Interstitial O in MgO (Fm-3m) (charge -1, spin 1/2, about D3d symmetry, nucleus: Mg with 6 O at 2.11 to 2.17 Å, 2.63 Å from the atom with the most spin, mean of 2 alike) was studied in PBEsol on HSE06 geometries (remark: this charge is never the stable one; the isotropic part lacks core polarization), where its A_iso(²⁵Mg) equals 0.23 MHz and its dipolar hyperfine constant b(²⁵Mg) with A∥ = a + 2b equals -0.24 MHz.